Computed values

Within SevenNet-0+D3(BJ) (machine-learned potential), AsFO [Pnma, orthorhombic] is found to have an energy per atom referenced to the P21 structure of 29.12 meV per atom.

Within LDA, AsS2 [P-3m1, trigonal] (remark: doubtful: it includes the strain energy of another functional's geometry) is found to have an energy per atom referenced to the P21 structure of 69.49 meV per atom.